Simulation summary

decomposition TiCl* ⟶ Ti* + Cl* over N/Ti-terminated TiN(100) by rev-vdW-DF2 → Ti-Cl distance in the transition state (breaking bond) 3.52 Å, magnitude of the transition state's imaginary frequency (rigid slab) 78 cm-1, net Bader charge on the adsorbate in the transition state -0.12 e, zero-point correction to the forward barrier -0.01 eV